At the DFT (r2SCAN) level, Cs₂MgAuAs (space group Cmcm) shows a cell volume per atom of 34.3 Å3/atom.
At the DFT (r2SCAN) level, CaGdAlO4 (space group I4mm) shows a cell volume per atom of 11.4 Å3/atom.
According to vdW-DF3-opt2, ZrTa₃S₂ (space group P4/nmm) (spin polarisation off) has a cell volume per atom of 17.5 Å3/atom.
At the DFT (r2SCAN) level, SrH₂Te₂O₈ (space group C2/c) shows a cell volume per atom of 13.6 Å3/atom.